{"compound": "EtCp adsorbed on Rh(100)", "method": "RPBE//rev-vdW-DF2", "remark": "the same calculation in rev-vdW-DF2 missed its lab check", "formation energy (against CH4(g) and H2(g)) [eV]": 6.72}
{"compound": "Rh(PF3) adsorbed on Si-terminated MnP-type RhSi(011) (axes b < a < c) precovered with 12.6 Si per nm²", "system": "1.58 nm² cell", "method": "optB88-vdW//rev-vdW-DF2", "remark": "the same calculation in rev-vdW-DF2 missed its lab check on clean surfaces; the search may have missed a lower arrangement of the layer", "formation energy (against Rh(s), HF(g), PH3(g) and H2(g)) [eV]": -3.95, "change in adsorption energy from the clean surface (positive if weaker) [eV]": -1.20}